Computed values

At the PBEsol level, NaFeSn2O6 (C2/c) (-1.6% biaxial strain in the (001) plane) (remark: not the ground state) shows a harmonic average of the effective mass of holes over crystal directions of 1.867 mₑ, a max. atomic spin moment ms of 3.976 μB, an E_strain of 2.273 meV/atom and a mean in-plane stress (negative in compression) of -1.456 GPa. At the PET-OMAD-S (machine-learned potential) level, HfMoN₂ (#164) (uniaxially strained by +2.25% along [1-100]) shows an average volume per atom of 10.8 A^3/atom. At the PBE level, Zn₂SSe (#115) ((001) in-plane biaxial strain of +3%, no out-of-plane cell relaxation) shows a nearest-neighbor distance averaged over all atoms of 2.450 Å, a shortest center-to-vertex distance in the Se coordination polyhedron of 2.511 Å and a maximum first-shell bond length around selenium of 2.511 Å. At the CHGNet 0.3.0 (machine-learned potential) level, CuO (#131) (uniaxially strained by +2.4% along [001]) shows an E_strain of 3.307 meV/atom and a uniaxial stress σ (positive in tension) of 3.848 GPa. According to SevenNet-0 (machine-learned potential), HfZrO₄ (#7) (uniaxially strained by -0.8% along [001]) has an E_strain of 0.613 meV/atom and a uniaxial stress σ (positive in tension) of -2.137 GPa. According to r2SCAN, BaSrTi₂O₆ (#25) (uniaxially strained by +1.6% along [001]) has an average volume per atom of 12.6 A^3/atom. At the mBJ level, HgZn₅Se₆ (#6) (biaxially strained by +2% in the (001) plane) shows an electron effective mass of 0.18 mₑ. According to PBEsol, Mn₂Co₅Ni (#123) (remark: doubtful) has a ρ of 9.524 g cm⁻³, a nearest-neighbor distance averaged over all atoms of 2.399 Å, a unit-cell edge length a of 2.421 Å, a length of lattice vector c of 13.78 Å and a mean distance between the manganese site and the 12 closest atoms of 2.410 Å.